First-principles data

Compound, Symmetry, observed, Functional, Remark, ΔH_f [eV per atom]
HfPt4ScSi2, "Amm2, No. 38", -, LDA, doubtful: it includes the strain energy of another functional's geometry, -1.14
La3Pd4Ga4, Immm, -, PBEsol, -, -0.81
Cu2In, "C2/m, No. 12", "Cu2In (η, P63/mmc): formation enthalpy -24 kJ/mol, or -0.0829 eV/atom", MACE-MPA-0 (machine-learned potential), doubtful: it relaxed to a cell whose proportions differ from the given one's by over 8%, 0.07
SnTe10Zr4, "C2/m, No. 12", -, SCAN+rVV10, doubtful: it includes the strain energy of another functional's geometry, -0.77
Hf2TaS5Te, P3m1, -, rMS-RPBEl, doubtful: it includes the strain energy of another functional's geometry, -1.13
B4N2PSb, Cm, -, rev-vdW-DF2, -, -0.05
Ga5Hg2InSr2, "C2, No. 5", -, GAM, -, -0.09
N4Ti3Y, "P63/mmc, No. 194", -, PBEsol, -, -1.82
Br2Cl4K2Te, "I4/mmm, No. 139", -, HSE06, -, -1.22
AgAl5Ni2, "Imm2, No. 44", -, HSE06, -, -0.21
Cd3SSe5Zn3, "P3m1, No. 156", -, vdW-DF-cx, -, -0.58
Cu3NbS3Se, R3m, -, PBEsol, -, -0.60